First-principles data

Compound; Space group; System; Functional; Result
KAlTe2; I4/mcm, no. 140; -; r2SCAN+rVV10; lattice thermal conductivity in its best direction at 300 K by the Boltzmann equation in r2SCAN 4.77 W/(m K)
GaPSe2S2; P2_1/c, no. 14; -; an optimally tuned hybrid with spin-orbit coupling; theoretical band gap 3.5 eV
rock-salt CaS; Fm-3m, no. 225; (100) facet; r2SCAN; ionization energy 5.1 eV
GaS; R-3m, no. 166; start: r²SCAN, carriers: holes; G₀W₀@r2SCAN, with spin-orbit coupling where it matters, averaged at 300 K, over all directions; mean hole mass by G0W0 0.52 mₑ